First-principles data

r2SCAN on HSE06 geometries predicts that Al_Y–Al_Y in cubic yttrium sesquioxide [Ia-3, cubic] (charge -1, spin 1/2, on the Y site with 6 O at a mean 2.28 Å and the Y site with 6 O at a mean 2.28 Å, about C1 symmetry, nucleus: Y with 6 O at 2.24 to 2.39 Å, 3.83 Å from the atom with the most spin) has a net spin on the atom (in its Voronoi cell) of 0.117 electrons.

DD-PBE0 on HSE06 geometries predicts that Zr_Hf–O_i in m-hafnium(IV) oxide (charge -1, spin 1/2, about C1 symmetry, nucleus: Hf with 7 O at 2.05 to 2.24 Å, 3.18 Å from the atom with the most spin) (remark: this charge is never the stable one) has a net spin on the atom (in its Voronoi cell) of -0.006 electrons.